Computed values

Calculations on an O atom (bonded to 2 Si at 1.61 to 1.62 Å with an angle of 129°; 4.8 Å from the defect's centre; 6.1 Å into the amorphous SiO2 from the other interface) at interstitial H (charge -1; 5.2 Å into the amorphous SiO2 from the interface) in a stack of amorphous SiO2 with a monoclinic HfO2(001) overlayer with HSE06 (remark: one small model of the interface) yield an oxygen partial atomic charge (IAO scheme, ground state) of -0.93 e.